Mg4SnGeSi2O12 (space group P1, no. 1), +2% biaxial strain in the (100) plane, other dimensions held
functional: PBEsol
average nearest-neighbor distance: 1.784 Å
shortest Si nearest-neighbour distance: 1.633 Å
d_max from Si to its first coordination shell: 1.676 Å

Fe3Co2 (space group Fmmm, no. 69), +2.25% biaxial strain in the (001) plane
functional: EAM (force field)
volume: 11.8 Å^3/atom